Simulation summary

At the DFT-LDA level, tetragonal Ca3Ag2Al (space group P4/mmm, tetragonal) shows an E_form of -0.3 eV atom⁻¹.

According to optB86b-vdW, trigonal HfZr3Sn2As2 (space group P3m1, trigonal) has an E_form of -0.8 eV atom⁻¹.